First-principles data

ordered CaCuAs0.5Sb0.5 (#187), biaxially strained by -1.2% in the (10-10) plane | PBEsol | volume per atom: 20.6 Å3/atom
SnCdMg2Te4 (#10) | PBEsol | volume per atom: 27.5 Å3/atom
Rh2FeSb (#139) | SevenNet-l3i5 (machine-learned potential) | volume per atom: 15.2 Å3/atom
ordered Mg0.5Cd0.25Zn0.25Te (#115) | TM | volume per atom: 32.2 Å3/atom
Sn3S4Te2 (#156) | r²SCAN+rVV10 | volume per atom: 26.1 Å3/atom
Al5Ge (#65) | OFR2 | volume per atom: 16.2 Å3/atom
ordered Ba0.5Sr0.5ZrO3 (#146) | PBEsol | volume per atom: 15.3 Å3/atom
In3Ga2P3Sb2 (R3m), +3% uniaxial strain along [1-100] | PET-OMat-S+D3(BJ) (machine-learned potential) | volume per atom: 27.0 Å3/atom
Ca2NaAsO (#123) | LDA | volume per atom: 18.4 Å3/atom
AgCuBeGeSe4 (#82) | r2SCAN | volume per atom: 21.7 Å3/atom
SnSc2Sb (#166) | r2SCAN | volume per atom: 25.5 Å3/atom
ordered Ga0.5Al0.5P0.25Sb0.75 (#38) | r²SCAN+D4 | volume per atom: 26.5 Å3/atom
Sn4NiCo (#166) | r2SCAN | volume per atom: 19.6 Å3/atom
NbTi2 (#63) | HSEsol+SOC | volume per atom: 17.0 Å3/atom
MoNi5 (Cmmm) | EAM (force field) | volume per atom: 11.5 Å3/atom
Al3Co2 (#164) | EAM (force field) | volume per atom: 15.5 Å3/atom
ZnFeTi4 (#123) | vdW-DF-C09 | volume per atom: 14.7 Å3/atom
MgCdSn2O6 (R3) | r2SCAN | volume per atom: 11.8 Å3/atom
Nb3Ta3As3Sb2P (#5), biaxially strained by -2.25% in the (001) plane | BEEF-vdW | volume per atom: 18.0 Å3/atom
Ga6Ca (#123) | HSE06 | volume per atom: 20.3 Å3/atom
ordered Ge0.5Si0.5O2 (#109) | PBEsol | volume per atom: 8.6 Å3/atom
ordered Cd0.2Hg0.4Zn0.4Se (#160) | Stillinger-Weber (force field) | volume per atom: 25.7 Å3/atom
ordered K0.2Na0.8Br (#166) | PBEsol | volume per atom: 27.7 Å3/atom
In3Pd2 (#164), [0001] axis strained uniaxially by +1.2% | r2SCAN | volume per atom: 20.1 Å3/atom